BaSr5Si2O10 (Fmm2) by r²SCAN -> average bond length from Sr to its 8 closest atoms 2.727 Å
ordered Ba0.25Sr0.25Ca0.5S2 (P2, No. 3) by HSE -> average bond length from Sr to its 8 closest atoms 3.072 Å, average bond length from Ba to its 8 closest atoms 3.151 Å
Sr2PbSnO6 (P21/c, No. 14) by r²SCAN -> average bond length from Sr to its 8 closest atoms 2.688 Å